First-principles data

Compound	Space group	Functional	Formation enthalpy [eV/atom]
ScHfZr2	P4/mmm	DFT (PBEsol)	0.04
MnZnSn2O6	R3	HSE06 hybrid DFT	-1.67